Computed values

HSE06 on r2SCAN geometries run on amorphous phase of In-Ga-Zn-O with 1:3:2 cation stoichiometry, Ga atom (with a share of the trapped electrons; neighbours O at 1.87, 1.88 and 1.90 Å; nearest metal Ga at 2.57 Å; 1.66 Å from the defect) at an O vacancy (charge 0; the missing O was bonded to 3 Ga; nearest metals Ga at 1.4 Å, Ga at 1.7 Å, Ga at 1.9 Å, Zn at 3.5 Å and Zn at 3.5 Å) (remark: such values missed their lab check; a learned potential made the glass) finished: quadrupole coupling C_Q of ⁷¹Ga = -13.9 MHz, field-gradient asymmetry η = 0.69
LAK on r2SCAN geometries run on low-density amorphous InGaZnO4 (5.24 g/cm³), Ga atom (bonded to 4 O; 3.12 Å from the defect) at interstitial H (charge -1; as a hydroxyl; nearest metals In at 2.6 Å, Zn at 2.6 Å, Ga at 3.0 Å, Ga at 3.0 Å and Ga at 3.1 Å) (remark: such values missed their lab check; a learned potential made the glass; metals trap two of the electrons, and in HSE06 such forms are almost never as stable as charge +1) finished: quadrupole coupling C_Q of ⁷¹Ga = 24.9 MHz
LAK on r2SCAN geometries run on amorphous phase of In-Ga-Zn-O with 1:2:1 cation stoichiometry, Ga atom (bonded to 6 O; 3.80 Å from the defect) at an O vacancy holding one H (charge +1; as H on metal; the missing O was bonded to 1 In, 2 Ga and 1 Zn; nearest metals Ga at 1.8 Å, In at 2.0 Å, Ga at 2.5 Å, Zn at 2.6 Å and Ga at 3.7 Å) (remark: such values missed their lab check; a learned potential made the glass) finished: quadrupole coupling C_Q of ⁷¹Ga = 17.1 MHz
r²SCAN run on Ga-Zn-O in the amorphous phase (Ga:Zn at. ratio 5:1), Ga atom (bonded to 4 O; 3.66 Å from the defect) at an O vacancy (charge 0; the missing O was bonded to 3 Ga; nearest metals Ga at 1.6 Å, Ga at 1.6 Å, Ga at 2.3 Å, Ga at 3.3 Å and Ga at 3.7 Å) (remark: such values missed their lab check; a learned potential made the glass; the sign means little, as η is near 1) finished: quadrupole coupling C_Q of ⁷¹Ga = -16.1 MHz, field-gradient asymmetry η = 0.96
r²SCAN run on amorphous Ga-Zn oxide (Ga:Zn = 1:1), Ga atom (bonded to 4 O; 3.78 Å from the defect) at an O vacancy holding one H (charge -1; as H on metal; the missing O was bonded to 2 Ga and 2 Zn; nearest metals Ga at 1.5 Å, Ga at 1.6 Å, Zn at 1.9 Å, Zn at 2.4 Å and Zn at 2.9 Å) (remark: such values missed their lab check; a learned potential made the glass; metals trap two of the electrons, and in HSE06 such forms are almost never as stable as charge +1) finished: quadrupole coupling C_Q of ⁷¹Ga = -15.4 MHz, field-gradient asymmetry η = 0.78
LAK on r2SCAN geometries run on amorphous phase of In-Ga-Zn-O with 2:1:1 cation stoichiometry, Ga atom (bonded to 4 O; 3.59 Å from the defect) at an O vacancy holding two H (charge 0; as two H on metals; the missing O was bonded to 3 In and 1 Zn; nearest metals In at 2.0 Å, In at 2.2 Å, In at 2.3 Å, Zn at 3.1 Å and Ga at 3.6 Å) (remark: such values missed their lab check; a learned potential made the glass) finished: quadrupole coupling C_Q of ⁷¹Ga = -8.3 MHz
HSE06 on r2SCAN geometries run on amorphous In-Ga-Zn oxide (In:Ga:Zn = 5:1:6), Ga atom (neighbours O at 1.83, 1.89 and 1.89 Å; H at 1.62 Å; nearest metal Zn at 3.13 Å; 1.62 Å from the defect) at an O vacancy holding one H (charge -1; as H on metal; the missing O was bonded to 1 In, 1 Ga and 1 Zn; nearest metals Ga at 1.8 Å, Zn at 2.1 Å, In at 2.7 Å, In at 3.0 Å and Zn at 3.0 Å) (remark: such values missed their lab check; a learned potential made the glass; it may ionize in a larger cell; metals trap two of the electrons, and in HSE06 such forms are almost never as stable as charge +1; includes a lasting rearrangement of the glass; the sign means little, as η is near 1) finished: quadrupole coupling C_Q of ⁷¹Ga = -18.7 MHz, field-gradient asymmetry η = 0.97
LAK on r2SCAN geometries run on amorphous In-Ga oxide (In:Ga = 3:1), Ga atom (bonded to 4 O; 3.76 Å from the defect) (the lower in coupling of 2 such) at interstitial H (charge -1; as H on metal; nearest metals In at 1.9 Å, In at 2.0 Å, In at 3.2 Å, In at 3.4 Å and In at 3.5 Å) (remark: such values missed their lab check; a learned potential made the glass; usually not the lowest form at this charge) finished: quadrupole coupling C_Q of ⁷¹Ga = 13.9 MHz
HSE06 on r2SCAN geometries run on amorphous phase of In-Ga-Zn-O with 2:3:1 cation stoichiometry, Ga atom (neighbours O at 1.81, 1.86 and 1.88 Å; H at 1.60 Å; nearest metal Zn at 3.06 Å; 1.6 Å from the defect) at an O vacancy holding one H (charge +1; as H on metal; the missing O was bonded to 2 In, 1 Ga and 1 Zn; nearest metals Ga at 1.8 Å, In at 2.1 Å, Zn at 2.5 Å, In at 2.5 Å and In at 3.6 Å) (remark: such values missed their lab check; a learned potential made the glass) finished: quadrupole coupling C_Q of ⁷¹Ga = -14.5 MHz, field-gradient asymmetry η = 0.88
LAK on r2SCAN geometries run on amorphous In-Ga-Zn oxide (In:Ga:Zn = 2:2:1), Ga atom (bonded to 5 O; 3.93 Å from the defect) at interstitial H (charge -1; as H on metal; nearest metals Zn at 1.6 Å, In at 1.9 Å, In at 3.0 Å, Zn at 3.3 Å and Zn at 3.3 Å) (remark: such values missed their lab check; a learned potential made the glass; usually not the lowest form at this charge; includes a lasting rearrangement of the glass) finished: quadrupole coupling C_Q of ⁷¹Ga = -5.1 MHz
HSE06 on r2SCAN geometries run on Ga2O3 with an amorphous structure, Ga atom (bonded to 4 O; 2.25 Å from the defect) at an O vacancy holding two H (charge +2; as one H on metal and a hydroxyl; the missing O was bonded to 3 Ga; nearest metals Ga at 1.8 Å, Ga at 1.9 Å, Ga at 2.2 Å, Ga at 2.8 Å and Ga at 2.9 Å) (remark: such values missed their lab check; a learned potential made the glass) finished: quadrupole coupling C_Q of ⁷¹Ga = 14.3 MHz
LAK on r2SCAN geometries run on amorphous In-Ga-Zn oxide (In:Ga:Zn = 2:1:2), Ga atom (bonded to 5 O at 1.80 to 2.20 Å), defect-free, quenched sample 2 (remark: such values missed their lab check; a learned potential made the glass; the sign means little, as η is near 1) finished: quadrupole coupling C_Q of ⁷¹Ga = 27.5 MHz